Computed values

PET-OMat-S (machine-learned potential) predicts that AgCuZnSnSe4 in P1 has a S-wave velocity of the polycrystalline material of 1.856 km s⁻¹ and a Θ_D (elastic) of 210.7 K. DFT-PBEsol gives trigonal Fe₉Al₂Pt in P3̄m1 a S-wave velocity of the polycrystalline material of 2.513 km s⁻¹ and a Θ_D (elastic) of 369.4 K. DFT (LDA) gives trigonal ordered In₀.₅Al₀.₅P₀.₅As₀.₅ in P3m1 a S-wave velocity of the polycrystalline material of 2.869 km s⁻¹ and a Θ_D (elastic) of 332.2 K. DFT-r2SCAN predicts that monoclinic Mg₃LuSc₂N₃O₃ in C2/m has a S-wave velocity of the polycrystalline material of 5.125 km s⁻¹ and a Θ_D (elastic) of 756.6 K. PET-OMat-S (machine-learned potential) predicts that cubic AuAgSn₄ in Fd3̄m has a S-wave velocity of the polycrystalline material of 0.733 km s⁻¹ and a Θ_D (elastic) of 83.94 K. PET-OMat-S (machine-learned potential) gives CrAg3Te4 in Ima2 a S-wave velocity of the polycrystalline material of 1.031 km s⁻¹ and a Θ_D (elastic) of 113.0 K. SevenNet-l3i5 (machine-learned potential) gives orthorhombic Mn₂IrCo₂PdAl₂ in Imma a S-wave velocity of the polycrystalline material of 2.356 km s⁻¹ and a Θ_D (elastic) of 334.5 K. DFT-PBEsol predicts that orthorhombic cadmium aluminate in Imma has a S-wave velocity of the polycrystalline material of 4.016 km s⁻¹ and a Θ_D (elastic) of 609.3 K. DFT-PBEsol predicts that Eu2MnH6 in P-3m1 has a S-wave velocity of the polycrystalline material of 2.373 km s⁻¹ and a Θ_D (elastic) of 370.2 K. GFN1-xTB (tight binding) predicts that triclinic Ag₂CdBr₂I₂ in P1 has a S-wave velocity of the polycrystalline material of 1.007 km s⁻¹ and a Θ_D (elastic) of 102.6 K. DFT-r2SCAN gives tetragonal Mn₂Fe₃Pt₅ in P4/mmm (same cell size and shape as Mn₂Fe₃Ni₅) (remark: doubtful: it relaxed to a cell whose proportions differ from the given one's by over 8%) a S-wave velocity of the polycrystalline material of 3.046 km s⁻¹ and a Θ_D (elastic) of 449.6 K. DFT-r2SCAN gives cubic NpOs₂ in Fd3̄m a S-wave velocity of the polycrystalline material of 1.621 km s⁻¹ and a Θ_D (elastic) of 208.9 K.